formula	symmetry	case	functional	remark	result
(100)-oriented tetragonal AlAg7 surface	I4/mmm	6.1 Å thin film	DFT (LDA)	-	DOS within ~0.2 eV of EF 0.314 states/eV per atom
(110)-oriented tetragonal Fe3RuTi4 surface	P4/mmm	6.3 Å thin film	r²SCAN+rVV10	doubtful	DOS within ~0.2 eV of EF 0.846 states/eV per atom; near-EF spin polarization -22.05 %; maximum spin magnetic moment on a single atom 2.455 μ_B
(110)-oriented orthorhombic Pd2MoSi3 surface	Pmc2_1	9.6 Å thin film	DFT-PBEsol	-	DOS within ~0.2 eV of EF 0.392 states/eV per atom
tetragonal SnNi2U2	P4/mbm	-	DFT (r2SCAN)	-	DOS within ~0.2 eV of EF 1.095 states/eV per atom; near-EF spin polarization 54.09 %; maximum spin magnetic moment on a single atom 0.935 μ_B
Nb2Co	-	(101) film, about 10 Å thick, with Mn for the outermost Co	hybrid DFT (HSE06)	-	DOS within ~0.2 eV of EF 0.864 states/eV per atom
SrLa4Pt4	-	(100) film, about 10 Å thick (on the ordered crystal's own axes)	DFT (r2SCAN)	-	DOS within ~0.2 eV of EF 0.614 states/eV per atom
Mg4CuZn	I422	(100) surface, 16.4 Å film	PBEsol+D3(BJ)	doubtful	DOS within ~0.2 eV of EF 0.424 states/eV per atom
SrZn2Al5	Immm	(010) surface, 18.3 Å film	DFT-PBEsol	-	DOS within ~0.2 eV of EF 0.356 states/eV per atom
TiRh8	I4/mmm	(110) surface, 17.1 Å film	DFT-PBEsol	-	DOS within ~0.2 eV of EF 1.362 states/eV per atom
orthorhombic Al2AuZr	Cmcm	-	DFT-PBEsol	-	DOS within ~0.2 eV of EF 0.644 states/eV per atom; VRH shear modulus G 52.47 GPa; E_VRH 138.8 GPa; Hill-averaged Poisson ratio 0.323; longitudinal acoustic velocity (polycrystalline average) 4.973 km/s; transverse elastic wave velocity in the polycrystal 2.543 km/s
(110)-oriented monoclinic InPd2 surface	C2/m	11.1 Å thin film	DFT (r2SCAN)	-	DOS within ~0.2 eV of EF 0.364 states/eV per atom
(11-20)-oriented rhombohedral GaPdO2 surface	R-3m	13.2 Å thin film	N12	-	DOS within ~0.2 eV of EF 0.172 states/eV per atom
tetragonal AlGa2Ta	I4/mmm	-	optB88-vdW	-	DOS within ~0.2 eV of EF 0.193 states/eV per atom; ⟨vF⟩ 3.546 10⁵ m/s
MgPt2Ni	I4/mmm	(100) surface, 3.9 Å film	hybrid DFT (HSE06)	doubtful	DOS within ~0.2 eV of EF 0.277 states/eV per atom; near-EF spin polarization 17.51 %
(001)-oriented orthorhombic V3SiC surface	Pnma	5.6 Å thin film	vdW-DF3-opt2	-	DOS within ~0.2 eV of EF 1.077 states/eV per atom
(100)-oriented tetragonal BiSn2Ga2 surface	P4/mbm	12.8 Å thin film	r²SCAN+SOC	doubtful	DOS within ~0.2 eV of EF 0.375 states/eV per atom
(001)-oriented orthorhombic CuCo5Ti6 surface	Immm	12.5 Å thin film	DFT-PBEsol	-	DOS within ~0.2 eV of EF 0.932 states/eV per atom; near-EF spin polarization 12.54 %; maximum spin magnetic moment on a single atom 0.457 μ_B
NbIr	-	(101) film, about 9 Å thick, with Mn for the outermost Nb	MGGAC	-	DOS within ~0.2 eV of EF 0.785 states/eV per atom; near-EF spin polarization -8.40 %; maximum spin magnetic moment on a single atom 4.036 μ_B
trigonal AlCu2	P-3m1	-	PBEsol+D3(BJ)	-	DOS within ~0.2 eV of EF 0.223 states/eV per atom
(010)-oriented orthorhombic Sc3As2Se surface	Immm	10.8 Å thin film	DFT-PBEsol	-	DOS within ~0.2 eV of EF 0.272 states/eV per atom
(001)-oriented tetragonal Pt2YMg4 surface	P4_2/mnm	11.1 Å thin film	TM	doubtful	DOS within ~0.2 eV of EF 0.533 states/eV per atom
Au2CuZn4	R-3m	(0001) surface, 6.8 Å film	r²SCAN+SOC	doubtful	DOS within ~0.2 eV of EF 0.273 states/eV per atom
(010)-oriented monoclinic Sn6Au2NiPd surface	P2_1/c	12.8 Å thin film	DFT-PBEsol	-	DOS within ~0.2 eV of EF 0.448 states/eV per atom
(100)-oriented orthorhombic Co3Si surface	Pmmn	7.9 Å thin film	DFT (r2SCAN)	-	DOS within ~0.2 eV of EF 0.569 states/eV per atom; near-EF spin polarization -45.80 %; maximum spin magnetic moment on a single atom 1.723 μ_B
(110)-oriented tetragonal Al5RhRu4 surface	P4/mmm	8.4 Å thin film	HSE12s+SOC	-	DOS within ~0.2 eV of EF 0.505 states/eV per atom
monoclinic ordered Rb0.5K0.5N2	C2/m	-	DFT-PBEsol	-	DOS within ~0.2 eV of EF 0.571 states/eV per atom; VRH shear modulus G 10.53 GPa; E_VRH 27.23 GPa; Hill-averaged Poisson ratio 0.293; longitudinal acoustic velocity (polycrystalline average) 3.714 km/s; transverse elastic wave velocity in the polycrystal 2.009 km/s
(110)-oriented tetragonal ZrHf2C3 surface	I4/mmm	4.6 Å thin film	r²SCAN+SOC	-	DOS within ~0.2 eV of EF 0.078 states/eV per atom
(11-20)-oriented rhombohedral Cu4AgPt2 surface	R3m	6.7 Å thin film	hybrid DFT (HSE06)	-	DOS within ~0.2 eV of EF 0.325 states/eV per atom
(11-20)-oriented rhombohedral Cu2AgNi surface	R-3m	7.9 Å thin film	DFT-PBEsol	-	DOS within ~0.2 eV of EF 0.613 states/eV per atom; near-EF spin polarization -23.50 %; maximum spin magnetic moment on a single atom 0.418 μ_B
Ti4AlSiC2	P-6m2	(11-20) surface, 6.1 Å film	DFT (r2SCAN)	-	DOS within ~0.2 eV of EF 0.634 states/eV per atom
(110)-oriented tetragonal ordered W0.5Mo0.5Pt2 surface	P4/mmm	3.9 Å thin film	DFT (r2SCAN)	-	DOS within ~0.2 eV of EF 1.049 states/eV per atom
(10-10)-oriented rhombohedral SnIn5 surface	R32	8.2 Å thin film	HSEsol	doubtful	DOS within ~0.2 eV of EF 0.400 states/eV per atom